DFT results

At the r²SCAN+rVV10 level, CoCs3Cl6 (Fm-3m) shows a magnetic moment of 0.00 μB per atom.
According to r2SCAN, Y2RhIn (P4/mmm) has a magnetic moment of 0.00 μB per atom.
According to r2SCAN, Ti3Bi2Ca3O12 (Ia-3d) has a magnetic moment of 0.00 μB per atom.
At the r²SCAN+rVV10 level, PdCl4 (Cmmm) shows a magnetic moment of 0.00 μB per atom.
According to r2SCAN, LiRh2Al (Fm-3m) has a magnetic moment of 0.00 μB per atom.
According to r²SCAN+rVV10, Rh4Ru2Y7Cl2 (I4/mmm) has a magnetic moment of 0.00 μB per atom.
According to rev-vdW-DF2, BaNaN (P4/nmm) has a magnetic moment of 0.00 μB per atom.
At the r²SCAN+rVV10 level, Cu3TeI (P21) shows a magnetic moment of 0.00 μB per atom.
At the optB86b-vdW level, TlKCl2 (P4/nmm) shows a magnetic moment of 0.00 μB per atom.
At the r²SCAN+rVV10 level, YNaRb2Sb2 (P-4m2) shows a magnetic moment of 0.00 μB per atom.
At the PBEsol level, TlPd (P6/mmm) shows a magnetic moment of 0.00 μB per atom.
At the r2SCAN level, Cu2ThSb2 (P-3m1) shows a magnetic moment of 0.00 μB per atom.
According to r²SCAN+rVV10, CuNaS (P-6m2) has a magnetic moment of 0.00 μB per atom.
According to r2SCAN, AuMg2Ca (Cmcm) has a magnetic moment of 0.00 μB per atom.
According to PBEsol, AuCa2Ge (Amm2) has a magnetic moment of 0.00 μB per atom.
According to r2SCAN, HfPb2O4 (P21/c) has a magnetic moment of 0.00 μB per atom.
According to r²SCAN+rVV10, Rb2TeSe2 (Cmc21) has a magnetic moment of 0.00 μB per atom.
At the r²SCAN+rVV10 level, Bi2O2ClF (P21/m) shows a magnetic moment of 0.00 μB per atom.
According to r2SCAN, AlB2P3O12 (C2) has a magnetic moment of 0.00 μB per atom.
According to r2SCAN, Rh3Te2 (Cmcm) has a magnetic moment of 0.00 μB per atom.
According to r2SCAN, Pt4Pd3Rh3H2 (P-4m2) (remark: the magnetic order is undecided) has a magnetic moment of 0.07 μB per atom.
At the r²SCAN+rVV10 level, PdTl2Br6 (R-3) shows a magnetic moment of 0.00 μB per atom.
According to r2SCAN, Ti2NaCO2 (P-3m1) has a magnetic moment of 0.00 μB per atom.
At the r2SCAN level, CsCO2N4 (P-1) shows a magnetic moment of 0.00 μB per atom.